Simulation summary

(-111) facet of monoclinic HfO2 bearing 2.3 terminal and 2.3 bridging hydroxyl (OH) groups per square nanometer, reaction [C4H9S]* + MoO2Cl2 → Cl* + [C4H9S]MoO2Cl at a full inhibitor layer of butanethiol (bound by BuSH + OH* → C4H9S* + H2O; 3.8 per nm²), 1.31 nm² cell by rev-vdW-DF2//r²SCAN+rVV10 (remark: not checked against measurements; in the adsorbed product the ligand only bridges to the surface) => adsorbed-product state energy with respect to the isolated reactants -0.97 eV